Q: What does r²SCAN give for cubic NiRhZnAl (F-43m)?
A: The elastic stiffness C11 is 199 GPa, the elastic stiffness C12 is 185 GPa and the elastic stiffness C44 is 112 GPa.

Q: What does r2SCAN+U give for Fe2GaO2(BO3) (Pbam)?
A: The elastic stiffness C11 is 325 GPa, the elastic stiffness C12 is 139 GPa, the elastic stiffness C13 is 110 GPa, the elastic stiffness C22 is 329 GPa, the elastic stiffness C23 is 115 GPa and the elastic stiffness C33 is 240 GPa.

Q: What does r2SCAN+rVV10 give for triclinic C4H5IN4O2 (P-1)?
A: The elastic stiffness C24 is 1.6 GPa, the elastic stiffness C25 is -0.5 GPa, the elastic stiffness C26 is 6.1 GPa, the elastic stiffness C34 is 2.4 GPa, the elastic stiffness C35 is -8.3 GPa and the elastic stiffness C36 is 0.0 GPa.

Q: What does r²SCAN give for monoclinic Y6PtP2S3 (C2/m)?
A: The elastic stiffness C46 is -9.1 GPa.

Task: estimate the r²SCAN result for tetragonal Ba2IrH5 (I4mm).
Answer: elastic stiffness C11 59.5 GPa, elastic stiffness C12 29.9 GPa, elastic stiffness C13 23.8 GPa, elastic stiffness C33 74.6 GPa, elastic stiffness C44 16.4 GPa and elastic stiffness C66 29.7 GPa

Task: estimate the r²SCAN result for monoclinic Mg2Ag2Al (C2/c).
Answer: elastic stiffness C44 31.4 GPa, elastic stiffness C55 46.0 GPa, elastic stiffness C66 39.0 GPa, elastic stiffness C15 -3.4 GPa, elastic stiffness C25 -5.6 GPa and elastic stiffness C35 -11.0 GPa

Q: What does r2SCAN+rVV10 give for rhombohedral zinc tin arsenide (R3m)?
A: The elastic stiffness C11 is 120 GPa, the elastic stiffness C12 is 44.4 GPa, the elastic stiffness C13 is 29.3 GPa, the elastic stiffness C33 is 113 GPa, the elastic stiffness C44 is 27.0 GPa and the elastic stiffness C14 is -9.4 GPa.

Task: estimate the r²SCAN result for tetragonal SrIrPdGaSn (P4/nmm).
Answer: elastic stiffness C11 152 GPa, elastic stiffness C12 59.6 GPa, elastic stiffness C13 76.8 GPa, elastic stiffness C33 129 GPa, elastic stiffness C44 34.5 GPa and elastic stiffness C66 43.5 GPa

Task: estimate the r²SCAN result for DyMgIn (P-62m).
Answer: elastic stiffness C11 108 GPa, elastic stiffness C12 27.4 GPa, elastic stiffness C13 38.4 GPa, elastic stiffness C33 109 GPa and elastic stiffness C44 57.7 GPa

Q: What does r²SCAN give for cubic Y4RuCd (F-43m)?
A: The elastic stiffness C11 is 96.7 GPa, the elastic stiffness C12 is 43.0 GPa and the elastic stiffness C44 is 25.2 GPa.

Task: estimate the r2SCAN+U result for monoclinic BaMn(PO4)F2 (P2_1/c).
Answer: elastic stiffness C46 -13.9 GPa

Q: What does r²SCAN give for cubic YOs4P12 (Im-3)?
A: The elastic stiffness C11 is 342 GPa, the elastic stiffness C12 is 111 GPa and the elastic stiffness C44 is 117 GPa.